Computed values

At the GGA-PBEsol level, orthorhombic LaPd3Ge (Imma, No. 74) shows an E_f of -0.7 eV/atom. According to r²SCAN, Ruddlesden–Popper Sr4V3O10 (remark: not the ground state) has an E_f of -3.1 eV/atom. According to HSE, Al8N7As (Fmm2) (remark: doubtful: it includes the strain energy of another functional's geometry) has an E_f of -1.2 eV/atom. At the PET-OMat-S (machine-learned potential) level, tetragonal DyMnSb2 (P4/nmm, No. 129) shows an E_f of -0.5 eV/atom. According to GAM, rhombohedral Ti2SSeTe2 (R3m, No. 160) (remark: doubtful: it includes the strain energy of another functional's geometry) has an E_f of -0.4 eV/atom. At the MS1 level, trigonal In5AlN4Sb2 (P3m1, No. 156) shows an E_f of 0.0 eV/atom. At the MACE-MPA-0 (machine-learned potential) level, orthorhombic Cd2Pb2SeTe3 (Amm2, No. 38) shows an E_f of -0.4 eV/atom. According to PET-OMat-S (machine-learned potential), Mg2GdAg (I4/mmm) has an E_f of -0.1 eV/atom. According to SevenNet-l3i5 (machine-learned potential), monoclinic RbK2Yb3S6 (C2/m, No. 12) has an E_f of -1.3 eV/atom. At the PET-OMAD-S (machine-learned potential) level, rhombohedral Mg3Pb4S3Se4 (R3m, No. 160) shows an E_f of -0.9 eV/atom. At the HSE level, monoclinic Ni2GaSnAl (P21/m, No. 11) (remark: doubtful: it includes the strain energy of another functional's geometry) shows an E_f of -0.4 eV/atom. According to vdW-DF-cx, TiNiAgAl (F-43m) has an E_f of -0.2 eV/atom. According to rSCAN, K2Au2TiSe4 (C222) has an E_f of -1.0 eV/atom. At the LDA level, BaCaHf2O6 (Pmm2) (remark: doubtful: it includes the strain energy of another functional's geometry) shows an E_f of -3.6 eV/atom. According to SCAN, monoclinic MoReSe4 (P21/m, No. 11) (remark: doubtful: it includes the strain energy of another functional's geometry) has an E_f of -0.4 eV/atom. At the LDA level, orthorhombic Ti3VC3 (Cmcm, No. 63) (remark: doubtful: it includes the strain energy of another functional's geometry) shows an E_f of -0.7 eV/atom. According to LDA, TiO2 (P63/mmc) has an E_f of -3.2 eV/atom. When TiO2 (phase not stated) is measured, the formation enthalpy is -912 kJ/mol (rhombic form). At the r²SCAN level, rhombohedral NaRb2Ag3BiSb (R3m, No. 160) shows an E_f of -0.3 eV/atom. At the GGA-PBEsol level, rhombohedral Li2MgHgN2 (R3m, No. 160) shows an E_f of -0.2 eV/atom. According to HSE, tetragonal Sc2Pt9Ga (P4/mmm, No. 123) has an E_f of -1.0 eV/atom. According to PET-OMat-S (machine-learned potential), cubic MoCr4Al (F-43m, No. 216) has an E_f of 0.0 eV/atom. According to r²SCAN, tetragonal CrSn2O6 (P42/mnm, No. 136) has an E_f of -1.9 eV/atom. According to r²SCAN, tetragonal Zr3NbFe2 (P4/mmm, No. 123) has an E_f of 0.1 eV/atom. According to r²SCAN, orthorhombic ZrPtAu7 (Imm2, No. 44) has an E_f of -0.2 eV/atom. At the rev-vdW-DF2 level, monoclinic HfTiSe2Te2 (C2/m, No. 12) shows an E_f of -1.0 eV/atom. According to PET-OMat-S (machine-learned potential), orthorhombic La4PtCu2Pd (Pmm2, No. 25) has an E_f of -0.6 eV/atom. According to r²SCAN+D3(BJ), triclinic C18H22N2O4 (P-1, No. 2) (remark: doubtful: the cell isn't fully relaxed) has an E_f of -0.3 eV/atom. According to mBEEF, C6H22F4N2Sn (P-1) (remark: doubtful: it includes the strain energy of another functional's geometry) has an E_f of -0.6 eV/atom. According to BEEF-vdW, trigonal Nb4W2Mo3 (P-3m1, No. 164) has an E_f of -0.1 eV/atom. At the r²SCAN level, trigonal ZrSn3Se8 (P-3m1, No. 164) (remark: doubtful: it includes the strain energy of another functional's geometry) shows an E_f of -0.7 eV/atom. According to PET-OMat-S (machine-learned potential), AuCuPdSn (Ama2) has an E_f of -0.2 eV/atom. According to RPA@r²SCAN, cubic TaRhCu4 (F-43m, No. 216) has an E_f of -0.1 eV/atom.